## Au_i in amorphous Si2N2O, charge 0, mean over cells' lowest sites
r2SCAN results
remark: a learned potential made the glass; charge or spin leaves the guest in some cells
Bader charge of Au: -0.39 e
net spin moment: 1 μB

## titanium diboride [P6/mmm], vacancy-mediated migration of gold, on Ti's site, paired with a vacancy of Ti
r2SCAN results
Bader charge of Au (at the transition state): -0.33 e
magnetic moment of Au (at the transition state): 0 μB
relaxation volume (at the transition state): 10.4 Å³
shortest Au-B distance (at the transition state): 2.25 Å
shortest Au-Ti distance (at the transition state): 2.64 Å